Simulation summary

amorphous InGaZnO4 of low density (5.53 g/cm³), Ga atom (bonded to 4 O; 3.05 Å from the defect) at interstitial H (charge +1; as a hydroxyl; nearest metals Ga at 2.4 Å, Ga at 2.6 Å, Zn at 2.6 Å, Zn at 2.9 Å and Ga at 3.0 Å) / LAK on r2SCAN geometries (remark: such values missed their lab check; a learned potential made the glass) / C_Q(⁷¹Ga) 11.3 MHz